Computed values

RuO<sub>4</sub> adsorbed on the W(110)(2×1)-O surface with O in threefold hollows at 1/2 ML (coverage 0.88 × 10¹⁴ cm⁻², molecular state) was studied in rev-vdW-DF2 (remark: not checked against measurements; at best metastable, as a reacted form is lower in r2SCAN+rVV10), where its adsorption energy, defined as E(adsorbate/surface) − E(surface) − E(free adsorbate) equals -3.44 eV.
Within a collision-limit estimate on PBE0-D3(BJ), the gas-phase reaction BHMe2 → BHMe + Me (remark: not checked against measurements) is found to have an upper-limit estimate of log10(k<sub>∞</sub> / s⁻¹) at T = 200 °C of -29.0, an upper-limit estimate of log10(k<sub>∞</sub> / s⁻¹) at T = 300 °C of -20.8 and an upper-limit estimate of log10(k<sub>∞</sub> / s⁻¹) at T = 400 °C of -14.9.
Within HSE06 on r2SCAN geometries, Zr-doped In<sub>2</sub>O<sub>3</sub> (Ia-3, 9.5×10²⁰ cm⁻³, 3.12% of In sites substituted) (neutral dopant in a periodic supercell, site coordinated by 6 O, undoped r2SCAN lattice parameters, site symmetry 2, without SOC) (remark: not checked against measurements; another form is close in energy, and other methods may prefer it) is found to have an rms electron–defect scattering matrix element of the dopant multiplied by supercell volume Ω, for q = 0.62 Å⁻¹ at 1.21 eV from the conduction band edge of 43 eV Å³.
Within r2SCAN+rVV10, the etch step (*O)2SiF2 + NH3(g) → (*O)SiF2(NH2) + *OH (NH3 breaking the Si-O back bond; once the site has reacted with 1 HF) on single-silanol-terminated (101) surface of α-cristobalite SiO<sub>2</sub> with a hydroxyl density of 4.9 nm⁻² (cell area 1.63 nm²) (remark: this method missed its lab check on barriers) is found to have an E<sub>act</sub> (adsorbed reactants → TS) of 1.44 eV, a transition-state energy minus the sum of the isolated reactant energies of 0.73 eV and a backward activation energy E<sub>a</sub>,b of 0.51 eV.
Ni in an interstitial position in hexagonal GaN (charge state +2, 2 unpaired electrons, free-carrier scattering neglected, defect concentration 1 × 10²⁰ cm⁻³, directionally averaged) was studied in HSE06 (partly with r2SCAN force constants) + T-matrix and Boltzmann transport (remark: the same calculation in r2SCAN missed its lab check on dopants that give free carriers; the defect's scattering is probably a little low; leaves out scattering by the defect's spin or reorientation), where its lattice thermal conductivity suppression (1 − κ<sub>L</sub>/κ<sub>L</sub>,0) at 300 K equals 48 % and its additional thermal resistivity at 300 K equals 3.9 m K/kW.
Within HSE06 on r2SCAN geometries, an O atom (bonded to 1 Ga and 3 Zn at 1.91 to 2.05 Å) in amorphous Ga-Zn oxide (Ga:Zn = 1:5) (defect-free, quenched sample 1) (remark: such values missed their lab check; a learned potential made the glass) is found to have a ¹⁷O quadrupole coupling constant (C_Q) of 3.17 MHz.
Within HSE06 ΔSCF on r2SCAN+rVV10 geometries, a surface O atom (bonded to 3 Al; 1.4 Å below the surface's top heavy atom; one of 5 alike) of Al<sub>2</sub>O<sub>3</sub>(1-102) (α phase, hydroxylated, terminal OH: 4.1 nm⁻², bridging OH: 4.1 nm⁻²) is found to have an E<sub>B</sub>(O 1s) (E<sub>vac</sub> = 0, calibrated to one experimental line) of 534.95 eV and an O 1s CLS relative to the substrate component of -0.81 eV.
Within ωB97M-V//ωB97X-D3(BJ), the unimolecular decomposition SH⁻ → S⁻ + H in vacuum (remark: not checked against measurements) is found to have an energy change on dissociation at 0 K of 3.81 eV.
Within rev-vdW-DF2//r2SCAN+rVV10, 4H-SiC(0001), with one H on each top Si atom, after adsorbing 6.1 O per nm² (0.98 nm² supercell) (remark: a rebuilt layer, which a real surface needn't reach; on the hexagonally stacked one of this polytype's two terraces; r2SCAN+rVV10 missed its lab check on level shifts; this coverage is unstable against its neighbours, or a lower structure was missed) is found to have an E<sub>vac</sub>(modified) − E<sub>vac</sub>(unmodified), each relative to the potential deep in the slab of -1.97 eV.
Within HSE06 on r2SCAN+rVV10 geometries, an SnS-type monolayer of SnS (at -2% biaxial strain, relaxed from a polar start) (remark: not checked against measurements) is found to have a valence band maximum relative to the vacuum above (at 0.75 of the way from Γ to X) of -4.959 eV and a CBM at 0.81 of Γ→Y vs. vacuum (top surface) of -2.916 eV.
Within PBEsol, a perovskite cell of 8 BaTiO<sub>3</sub> units with 6 of its barium atoms replaced by calcium (single SQS, zero stress, space group P42mc, pseudocubic axes a ≤ b ≤ c) (remark: not checked against measurements; the perovskite cell's tilts and polarity may come from its cation order; the cell is polar, so this may be a frozen ferroelectric's response; includes local shifts around the defects) is found to have a formal-charge ionic polarization of 31.5 μC/cm².
Sc-doped wurtzite GaN with Sc on 16.7% of cation sites ((0001) film, +2% biaxial strain, one Ga<sub>40</sub>Sc<sub>8</sub>N<sub>48</sub> SQS) was studied in r2SCAN+rVV10 (remark: not checked against measurements), where its a equals 3.300 Å and its c-axis lattice parameter equals 5.117 Å.
aqueous-phase Si(OH)<sub>3</sub>-Cl (unreacted, with the bond to be attacked shown as a dash) was studied in ωB97M-V/SMD//B3LYP-D4, where its Wiberg index of the scissile Si–Cl bond to the leaving group equals 0.83, its q<sub>IAO</sub>(central Si) equals 1.81 e, its IAO charge on the leaving Cl equals -0.39 e, its orbital energy of the HOMO equals -11.477 eV and its orbital energy of the possibly diffuse LUMO equals 0.549 eV.
AlH<sub>2</sub>(CH<sub>3</sub>)(ads) on RuAl(100) with Al termination was studied in detailed balance with unit sticking on r2SCAN+rVV10//rev-vdW-DF2 (remark: the same calculation in rev-vdW-DF2 missed its lab check on binding energies), where its log₁₀ of the desorption rate coefficient in s⁻¹ at 200 °C equals -9.6, its log₁₀ of the desorption rate coefficient in s⁻¹ at 300 °C equals -4.8 and its log₁₀ of the desorption rate coefficient in s⁻¹ at 400 °C equals -1.5.
An O atom (neighbours Zn at 1.88 Å (which has 4 O), Zn at 2.04 Å (4 O), In at 2.12 Å (6 O), Zn at 2.14 Å (5 O)) in amorphous mixed oxide of indium, gallium and zinc in the atomic proportions 1:1:2 (defect-free quenched configuration #6) was studied in r2SCAN (remark: not checked against measurements; a learned potential made the glass), where its initial-state O 1s core-level binding energy shift relative to the O average in the defect-free film equals 0.06 eV.
Within r2SCAN, an O atom (bonded to 3 Ga at 1.85 to 1.91 Å) in low-density a-InGaZnO<sub>4</sub> model with ρ = 5.24 g·cm⁻³ (defect-free quenched configuration #7) (remark: such values missed their lab check; a learned potential made the glass) is found to have a ¹⁷O quadrupole coupling constant (C_Q) of 6.43 MHz and an asymmetry parameter η of the electric field gradient tensor of 0.14.
Within HSE06 on r2SCAN geometries, an O atom (neighbours Ga at 1.80 Å (which has 4 O), Ga at 1.82 Å (3 O); 2.83 Å from the defect) at an O vacancy (charge +1; the missing O was bonded to 2 In and 2 Ga; nearest metals Ga at 1.7 Å, In at 2.0 Å, In at 2.4 Å, Ga at 2.5 Å and Ga at 3.4 Å) in indium gallium oxide (amorphous, 1 In per 2 Ga) (remark: not checked against measurements; a learned potential made the glass; this form is never the stable one in HSE06) is found to have a ¹⁷O isotropic hfcc of -16.6 MHz, a smallest-magnitude principal value of the ¹⁷O hyperfine tensor of -2.2 MHz, a principal ¹⁷O hyperfine coupling constant of intermediate magnitude of -2.6 MHz and a largest-magnitude principal component of the oxygen-17 hyperfine interaction of -45.0 MHz.
Within r2SCAN+SOC, Re<sub>2</sub>N (P6<sub>3</sub>/mmc) (structure optimized with r2SCAN) is found to have a ⟨v<sub>F</sub>⟩ of 6.18 ×10⁵ m/s.
The reaction Mo(NtBu)2(NMe2)2 → Mo(NtBu)2(NMe2)* + NMe2* (Mo(NtBu)2(NMe2)2 = bis(tert-butylimido)bis(dimethylamido)molybdenum) at a full inhibitor layer of acetylacetone (enol) (bound by Hacac → C5H7O2* + ½ H2; 3.4 per nm²) on clean (100) surface of TiN (cell footprint 1.78 nm², gas pressure set to 10 Pa) was studied in transition-state theory on optB88-vdW//r2SCAN+rVV10 (remark: not checked against measurements; from a constrained structure, not a true saddle; with estimated vibrations), where its log10 of the reaction probability at 250 °C equals -42.8.
Interstitial Ru in monoclinic HfO2 (P21/c) was studied in DD-RSH-CAM (remark: a lower state may be missing; less sure for a partly filled d or f shell; an unsure finite-size correction; the carriers may be the host's own; a charge may not be stable; this method missed its lab check), where its trap level E<sub>t</sub> − E<sub>v</sub> (5+/4+) equals 0.39 eV and its trap depth E<sub>c</sub> − E<sub>t</sub> (5+/4+) equals 6.40 eV.
gaseous RhF6⁺ (singlet, in loosely held pieces, cation of: rhodium hexafluoride) was studied in ωB97X-D3(BJ), where its minimum interatomic separation between Rh and F equals 1.754 Å.
Within RPBE on rescaled PBEsol geometries, a free-standing 1.21 nm thick (100) film of Co (Fm-3m) (7 atomic layers) is found to have a largest atomic moment, m<sub>max</sub> of 1.88 μ_B, a minimum atomic magnetic moment m<sub>min</sub> (negative when opposite to the largest moment) of 1.68 μ_B and a Σμ_i over all atoms in the 7-atom cell of 12.26 μ_B.
CH<sub>3</sub>NH* dissociation to CH<sub>2</sub>NH* + H* on the CoSi(100) surface exposing both Co and Si was studied in optB88-vdW//rev-vdW-DF2 (remark: the same calculation in rev-vdW-DF2 missed its lab check), where its barrier height from the adsorbed reactant to the transition state equals 0.97 eV.
Within ωB97M-V//ωB97X-D3(BJ), the gas-phase dissociation CF3NF2⁻ (much stretched) → CF3 + NF2⁻ (parent molecule: pentafluoromethylamine) (remark: not checked against measurements) is found to have an energy change on dissociation at 0 K of 3.30 eV.